DFT results

amorphous In-Ga-Zn oxide (In:Ga:Zn = 2:1:2), Zn atom (bonded to 3 O and 1 H; to 4 O without the defect; 1.94 Å from the defect) at an O vacancy holding one H (charge +1; as H on metal; the missing O was bonded to 1 In, 1 Ga and 1 Zn; nearest metals Ga at 1.8 Å, Zn at 1.9 Å, In at 2.2 Å, In at 3.5 Å and Ga at 3.5 Å)
functional: DFT-r2SCAN
remark: not checked against measurements; a learned potential made the glass; without the cell's charged background, about 0.2 eV higher per unit of positive charge; with the core hole its sign may differ
Zn 1s XPS binding energy shift (initial-state approximation) referenced to the mean of all Zn sites in the defect-free film: 0.75 eV
initial-state contribution to the Zn 1s binding energy shift, referenced to the same atom with no defect present: 1.08 eV

a-InGaZnO4 (low density, 5.24 g/cc), Zn atom (neighbours O at 1.93, 2.03 and 2.05 Å; H at 1.69 Å; nearest metal Zn at 3.06 Å; 1.69 Å from the defect) at interstitial H (charge -1; as H on metal; nearest metals Zn at 1.7 Å, Zn at 1.8 Å, In at 3.1 Å, In at 3.4 Å and Zn at 3.7 Å)
functional: DFT-r2SCAN
remark: not checked against measurements; a learned potential made the glass; the structure isn't a minimum in HSE06; usually not the lowest form at this charge; includes a lasting rearrangement of the glass; without the cell's charged background, about 0.2 eV higher per unit of positive charge; with the core hole its sign may differ
Zn 1s XPS binding energy shift (initial-state approximation) referenced to the mean of all Zn sites in the defect-free film: 0.73 eV
initial-state contribution to the Zn 1s binding energy shift, referenced to the same atom with no defect present: 0.68 eV